First-principles data

[r²SCAN] ZrPd2 (space group I4/mmm): mean atomic volume = 17.2 A^3/atom
[r2SCAN+rVV10] OsPdAs4 (space group Pc): mean atomic volume = 17.9 A^3/atom